Simulation summary

Within r2SCAN ΔSCF, Sc on Al's site next to a vacancy of Al in wurtzite AlN (space group P63mc) (charge -3, atom: N with 3 Al at 1.78 to 2.32 Å and 1 Sc at 1.94 Å, 1.9 Å from the defect) (remark: such values missed their lab check) is found to have a N 1s core-level shift (CLS) referenced to the ideal bulk crystal of -2.88 eV, an initial-state term of ΔE_B(N 1s) (defective minus perfect crystal) of -2.64 eV and a screening contribution to the N 1s binding-energy shift with respect to the pristine crystal of -0.24 eV. Within PBEsol ΔSCF on r2SCAN+rVV10 geometries, an N atom (in C8H24N4Ta; bonded to 2 C and Ta, and to Hf of the surface) of the adsorbed product of the step O-H* + Ta(NMe2)5 → O-Ta(NMe2)4* + HNMe2 on OH-terminated m-HfO2(-111) (terminal OH: 2.3 nm⁻², bridging OH: 2.3 nm⁻²) (coverage = 0.76/nm2) (remark: not checked against measurements; the product may have lower forms) is found to have a core-level N 1s binding-energy shift relative to N bonded to 2 C and Ta in gaseous Ta(NMe2)5, a mean over 5 such atoms of -0.12 eV. Within HSE06 ΔSCF on r2SCAN geometries, a N–Y defect pair (N(O)–Y(Zr)) in ordered Hf0.5Zr0.5O2 (space group Pc, monoclinic) (polar orthorhombic phase, Hf and Zr in alternate (001) planes, charge 0, on the O site with 2 Hf at 2.04 to 2.13 Å and 1 Zr at 2.17 Å, atom: N with 1 O at 1.55 Å, 2 Hf at 2.13 to 2.14 Å, 1 Y at 2.41 Å and 1 Zr at 2.83 Å, part of the defect) (remark: such values missed their lab check) is found to have a N 1s BE shift referenced to the nitrogen-on-oxygen defect with charge -1 of 2.42 eV. An N atom (in C2H6N; bonded to 2 C, and to Ge of the surface) of the adsorbed product of the step Sn(NMe2)4 → Sn(NMe2)3* + NMe2* on unpassivated germanium (100) in the p(2×2) tilted-dimer structure (coverage = 0.78/nm2) was studied in PBEsol ΔSCF on r2SCAN+rVV10 geometries (remark: not checked against measurements; the product may have lower forms), where its N 1s core-level shift relative to N bonded to 2 C and Sn in gas-phase Sn(NMe2)4 equals -0.79 eV. Within r2SCAN ΔSCF on r2SCAN+rVV10 geometries, an N atom (in C8H24N4Ta; bonded to 2 C and Ta; accepting an H bond from O; one of 4 alike) of reacted Ta(NMe2)5 (split into C8H24N4Ta (on O) and C2H6N (on Si)) on dried amorphous SiO2 surface with strained, exposed Si and a free OH density of 1.4 nm⁻² (coverage = 0.69/nm2) (remark: not checked against measurements; one small patch, and a learned potential made the glass; the surface is metastable, as it has a lower form; other products may be lower) is found to have a core-level N 1s binding-energy shift relative to N bonded to 2 C and Ta in gaseous Ta(NMe2)5, a mean over 5 such atoms of 0.59 eV, a ΔE_IS(N 1s) relative to N bonded to 2 C and Ta in gaseous Ta(NMe2)5, averaged over 5 such atoms of 1.26 eV and a ΔBE_FS(N 1s) vs. N bonded to 2 C and Ta in gas-phase Ta(N(CH3)2)5, averaged over 5 such atoms of -0.67 eV. An N atom (bonded to 2 H at 1.01 to 1.04 Å and 2 Si at 1.77 to 1.93 Å; 4.1 Å from the defect's centre; 1.4 Å into the amorphous Si3N4 from the interface at the N face (000-1) of Al0.25Ga0.75N) at an N vacancy (charge +3; 3.7 Å into the amorphous Si3N4 from the interface at the N face (000-1) of Al0.25Ga0.75N) in a stack of Al0.25Ga0.75N/Si3N4 heterostructure formed on the polar surfaces of Al0.25Ga0.75N was studied in r2SCAN ΔSCF on HSE06 geometries (remark: atoms' shifts narrowly missed their lab check; one small model of the interface; includes a wider rearrangement of the stack; atoms move off their sites; a bond of the stack has broken; includes this model's interface dipole), where its ΔE_B(N 1s) with respect to the mean E_B inside the Al0.25Ga0.75N without the defect equals 3.56 eV. Within r2SCAN ΔSCF on r2SCAN+rVV10 geometries, an N atom (bonded to O and Co) of intact adsorbed Co(CO)3(NO) on Ru(0001)-(2×2) with 0.25 ML of O in hcp sites (coverage = 0.99/nm2) (remark: not checked against measurements) is found to have a N 1s BE shift (adsorbate-free surface WF added, ref. N bound to O and Co in Co(CO)3(NO) gas) of -2.93 eV, an initial-state part of the N 1s shift (relative to N bonded to O and Co in gaseous Co(CO)3(NO), after adding the adsorbate-free surface's work function) of 0.26 eV and a final-state (screening) part of the N 1s shift (relative to N bonded to O and Co in gaseous Co(CO)3(NO), after adding the adsorbate-free surface's work function) of -3.19 eV. An N atom (in C4H13N2OSn; bonded to 2 C and Sn) of the adsorbed product of the step O-Sn(NMe2)3* + H2O → O-Sn(NMe2)2(OH)* + HNMe2 (earlier: Sn(NMe2)4 binds at O-H and loses NMe2 as HNMe2) on hydroxylated β-Ga2O3(010), with 5.8 terminal OH and 5.8 bridging OH per nm² (coverage 0.73 per nm²) was studied in PBEsol ΔSCF on r2SCAN+rVV10 geometries (remark: not checked against measurements; the product may have lower forms), where its N 1s core-level shift relative to N bonded to 2 C and Sn in gas-phase Sn(NMe2)4 equals -0.32 eV. Within RPBE ΔSCF on r2SCAN+rVV10 geometries, an N atom (in NH2; bonded to 2 H, and to 2 Al of the surface; one of 2 alike) of the adsorbed product of the step N2H4 → NH2* + NH2* (N2H4 dissociates at its N-N bond) on bare Al(111) surface (coverage = 0.91/nm2) (remark: not checked against measurements; the product may have lower forms) is found to have a work-function-corrected N 1s BE shift (adsorbate-free surface Φ added) relative to N bonded to 2 H and N in gas-phase N2H4 of -3.16 eV. An N atom (in C6H19AlN3; bonded to H, 2 C and Al) of reacted Al(NMe2)3 (turned into C6H19AlN3 (with H from the slab, on O)) on (2×1)-reconstructed Si(100) surface with one Si–OH and one Si–H per dimer, all Si–OH on the same side of the row (coverage = 0.85/nm2) was studied in HSE06 ΔSCF on r2SCAN+rVV10 geometries (remark: not checked against measurements; the surface is metastable, as it has a lower form; other products may be lower), where its N 1s binding energy shift relative to N bonded to 2 C and Al in gas-phase Al(NMe2)3 equals 2.43 eV. Within r2SCAN ΔSCF on r2SCAN+rVV10 geometries, an N atom (in a molecule with no bond to the surface; bonded to 2 C and Si) of intact adsorbed SiH3(NiPr2) on bare Rh(111) (coverage 1.01 per nm²) (remark: not checked against measurements; at best metastable, as a reacted form is lower; the hole is probably overscreened in this small cell) is found to have a vacuum-referenced N 1s BE shift (adsorbate-free substrate's work function added) from the gas-phase SiH3(NiPr2) value for N with bonds to 2 C and Si of -0.59 eV and a final-state (screening) part of the N 1s shift (relative to N bonded to 2 C and Si in gaseous SiH3(NiPr2), after adding the adsorbate-free surface's work function) of -1.52 eV. An N atom (in C4H12HfN2; bonded to 2 C and Hf, and to Ti of the surface) of the adsorbed product of the step Hf(NMe2)3* → Hf(NMe2)2* + NMe2* (earlier: Hf(NMe2)4 dissociates at its bond to NMe2) on clean (101) face of TiO2 in the anatase structure (coverage = 0.86/nm2) was studied in PBEsol ΔSCF on r2SCAN+rVV10 geometries (remark: not checked against measurements; the product may have lower forms), where its N 1s XPS chemical shift vs. N bonded to 2 C and one Hf in gaseous tetrakis(dimethylamido)hafnium equals 0.35 eV.